r2SCAN+rVV10 gives monoclinic GeSeS$_{3}$ (C2, #5) a crystal density of 3.08 g/cc, a formation energy ΔE$_{cp}$ relative to the most competing phases of 110 meV atom⁻¹ and a cohesive energy per atom of 3.33 eV atom⁻¹. DFT-r2SCAN gives rhombohedral Ag$_{2}$NbSbO$_{6}$ (R3, #146) a crystal density of 6.39 g/cc and a cohesive energy per atom of 4.74 eV atom⁻¹. r2SCAN+U+rVV10 gives Mg4Co8Si16O39(OCN)F9 (P1) a crystal density of 3.33 g/cc. r2SCAN+rVV10 predicts that tetragonal BiScIrO$_{6}$ (P4$_{2}$nm, #102) has a crystal density of 8.13 g/cc, a formation energy ΔE$_{cp}$ relative to the most competing phases of 50 meV atom⁻¹, a cohesive energy per atom of 5.27 eV atom⁻¹ and a DOS(E$_{F}$) of 0.12 per eV per atom. DFT-r2SCAN gives Zn2Be3O3Te2 (P321) a crystal density of 3.93 g/cc, a formation energy ΔE$_{cp}$ relative to the most competing phases of 169 meV atom⁻¹ and a cohesive energy per atom of 4.59 eV atom⁻¹. r2SCAN+rVV10 gives tetragonal Ni$_{2}$SeS (P4/nmm, #129) a crystal density of 5.58 g/cc, a formation energy ΔE$_{cp}$ relative to the most competing phases of 143 meV atom⁻¹, a cohesive energy per atom of 4.19 eV atom⁻¹ and a DOS(E$_{F}$) of 1.11 per eV per atom. r2SCAN+rVV10 predicts that CoP2 (Pnnm) has a crystal density of 5.20 g/cc, a cohesive energy per atom of 4.53 eV atom⁻¹ and a DOS(E$_{F}$) of 0.279 per eV per atom. Measurements on CoP2 (monoclinic, P21/c) find a density of 5.08 g/cm³ (300 K). r2SCAN+rVV10 predicts that rocksalt SnSe (Fm$\bar{3}$m, #225) has a crystal density of 6.13 g/cc, a formation energy ΔE$_{cp}$ relative to the most competing phases of 40 meV atom⁻¹, a cohesive energy per atom of 3.52 eV atom⁻¹ and a DOS(E$_{F}$) of 0.01 per eV per atom. As measured, SnSe (Pnma) has a cohesive energy of 619 kJ/mol, or 3.21 eV per atom (heats of formation). As measured, SnSe (orthorhombic, Pnma) has a density of 6.179 g/cm³ (300 K). DFT-r2SCAN gives orthorhombic Ca$_{3}$Y$_{2}$Sb$_{4}$ (Pna2$_{1}$, #33) a crystal density of 4.82 g/cc, a formation energy ΔE$_{cp}$ relative to the most competing phases of 23 meV atom⁻¹ and a cohesive energy per atom of 4.04 eV atom⁻¹. DFT-r2SCAN gives orthorhombic V$_{3}$BC$_{2}$ (Cmcm, #63) (no spin) a crystal density of 5.57 g/cc, a cohesive energy per atom of 6.57 eV atom⁻¹ and a DOS(E$_{F}$) of 0.479 per eV per atom. DFT-r2SCAN predicts that orthorhombic PtSc$_{2}$ZrO$_{6}$ (Cmmm, #65) has a crystal density of 6.53 g/cc, a formation energy ΔE$_{cp}$ relative to the most competing phases of 132 meV atom⁻¹ and a cohesive energy per atom of 6.68 eV atom⁻¹. DFT-r2SCAN gives monoclinic Ga$_{2}$TaO$_{3}$ (P2$_{1}$/c, #14) a crystal density of 7.54 g/cc, a formation energy ΔE$_{cp}$ relative to the most competing phases of 104 meV atom⁻¹, a cohesive energy per atom of 5.69 eV atom⁻¹ and a DOS(E$_{F}$) of 0.13 per eV per atom. r2SCAN+rVV10 gives AuIn2Bi (R-3m) a crystal density of 9.99 g/cc, a cohesive energy per atom of 3.10 eV atom⁻¹ and a DOS(E$_{F}$) of 0.324 per eV per atom. r2SCAN+rVV10 predicts that orthorhombic HfGeF$_{8}$ (Cccm, #66) has a crystal density of 5.04 g/cc, a formation energy ΔE$_{cp}$ relative to the most competing phases of 14 meV atom⁻¹ and a cohesive energy per atom of 5.12 eV atom⁻¹. DFT-r2SCAN gives monoclinic CaBi$_{2}$TeSe$_{3}$ (P2/m, #10) a crystal density of 6.31 g/cc, a formation energy ΔE$_{cp}$ relative to the most competing phases of 20 meV atom⁻¹ and a cohesive energy per atom of 3.28 eV atom⁻¹. DFT-r2SCAN predicts that cubic Li$_{3}$NbTe$_{4}$ (P$\bar{4}$3m, #215) has a crystal density of 3.55 g/cc, a formation energy ΔE$_{cp}$ relative to the most competing phases of 74 meV atom⁻¹ and a cohesive energy per atom of 3.34 eV atom⁻¹. DFT-r2SCAN predicts that rhombohedral BaY$_{2}$TiO$_{6}$ (R3, #146) has a crystal density of 5.51 g/cc, a formation energy ΔE$_{cp}$ relative to the most competing phases of 49 meV atom⁻¹ and a cohesive energy per atom of 6.79 eV atom⁻¹. DFT-r2SCAN predicts that tetragonal SrCu$_{2}$S$_{2}$ (I4$_{1}$/amd, #141) has a crystal density of 4.19 g/cc, a formation energy ΔE$_{cp}$ relative to the most competing phases of 42 meV atom⁻¹ and a cohesive energy per atom of 4.18 eV atom⁻¹. DFT-r2SCAN gives Sr3CdFe4O12 (I4/mmm) a crystal density of 5.92 g/cc, a cohesive energy per atom of 4.99 eV atom⁻¹ and a DOS(E$_{F}$) of 0.072 per eV per atom. r2SCAN+rVV10 predicts that Mg2Sc2Te5 (C2/m) has a crystal density of 4.83 g/cc, a formation energy ΔE$_{cp}$ relative to the most competing phases of 29 meV atom⁻¹ and a cohesive energy per atom of 3.96 eV atom⁻¹. DFT-r2SCAN gives monoclinic Ca$_{3}$IrO$_{5}$ (C2/c, #15) a crystal density of 5.69 g/cc, a formation energy ΔE$_{cp}$ relative to the most competing phases of 73 meV atom⁻¹ and a cohesive energy per atom of 5.49 eV atom⁻¹. r2SCAN+rVV10 gives AuZn2Bi (P21/m) a crystal density of 11.06 g/cc, a formation energy ΔE$_{cp}$ relative to the most competing phases of 27 meV atom⁻¹, a cohesive energy per atom of 2.55 eV atom⁻¹ and a DOS(E$_{F}$) of 0.24 per eV per atom. DFT-r2SCAN predicts that CoSn (R-3m) has a crystal density of 7.53 g/cc, a formation energy ΔE$_{cp}$ relative to the most competing phases of 154 meV atom⁻¹, a cohesive energy per atom of 3.84 eV atom⁻¹ and a DOS(E$_{F}$) of 0.37 per eV per atom. DFT-r2SCAN gives tetragonal Y$_{2}$MgPdO$_{5}$ (P4$_{2}$/mmc, #131) a crystal density of 5.85 g/cc, a formation energy ΔE$_{cp}$ relative to the most competing phases of 132 meV atom⁻¹ and a cohesive energy per atom of 5.95 eV atom⁻¹. r2SCAN+rVV10 gives triclinic NbO(SeO$_{3}$)F (P1, #1) a crystal density of 4.22 g/cc, a formation energy ΔE$_{cp}$ relative to the most competing phases of 15 meV atom⁻¹ and a cohesive energy per atom of 5.19 eV atom⁻¹. r2SCAN+rVV10 gives orthorhombic FeGeS$_{2}$ (Pnma, #62) a crystal density of 3.97 g/cc, a formation energy ΔE$_{cp}$ relative to the most competing phases of 150 meV atom⁻¹ and a cohesive energy per atom of 4.07 eV atom⁻¹. DFT-r2SCAN gives orthorhombic Cs$_{3}$Tl$_{2}$Pb$_{4}$ (Immm, #71) a crystal density of 6.75 g/cc, a formation energy ΔE$_{cp}$ relative to the most competing phases of 35 meV atom⁻¹ and a cohesive energy per atom of 2.20 eV atom⁻¹. DFT-r2SCAN predicts that trigonal Zn$_{2}$Fe$_{2}$Tc$_{2}$O$_{9}$ (P$\bar{3}$c1, #165) has a crystal density of 6.15 g/cc, a formation energy ΔE$_{cp}$ relative to the most competing phases of 39 meV atom⁻¹ and a cohesive energy per atom of 4.98 eV atom⁻¹. DFT-r2SCAN predicts that BiGaO3 (R-3) has a crystal density of 7.01 g/cc, a formation energy ΔE$_{cp}$ relative to the most competing phases of 66 meV atom⁻¹ and a cohesive energy per atom of 4.36 eV atom⁻¹. r2SCAN+U gives tetragonal SrCrF$_{4}$ (I4/mcm, #140) a crystal density of 4.07 g/cc and a formation energy ΔE$_{cp}$ relative to the most competing phases of -6 meV atom⁻¹. Experimentally, SrCrF4 (I-4c2) has a density of 4.11 g/cm³ (direct density measurement). DFT-r2SCAN gives ZrMnAu2 (P21/m) a crystal density of 12.38 g/cc, a formation energy ΔE$_{cp}$ relative to the most competing phases of 108 meV atom⁻¹, a cohesive energy per atom of 4.37 eV atom⁻¹ and a DOS(E$_{F}$) of 0.45 per eV per atom. r2SCAN+U gives LuTiO3 (Pnma) a crystal density of 7.97 g/cc and a formation energy ΔE$_{cp}$ relative to the most competing phases of -10 meV atom⁻¹.